Simulation summary

With r2SCAN meta-GGA, we obtain for CaRh12B6 [R-3m] an electronic density of states at the Fermi level N(E_F) of 0.77 per eV per atom.
With r2SCAN meta-GGA, we obtain for Ag4La3Si2 [C2/m] an electronic density of states at the Fermi level N(E_F) of 0.29 per eV per atom.
Calculations on Cu3In [I4/mmm] with r2SCAN meta-GGA yield an electronic density of states at the Fermi level N(E_F) of 0.26 per eV per atom.
Calculations on BiNSbSr4 [Cmcm] with r²SCAN+rVV10 yield an electronic density of states at the Fermi level N(E_F) of 0.52 per eV per atom.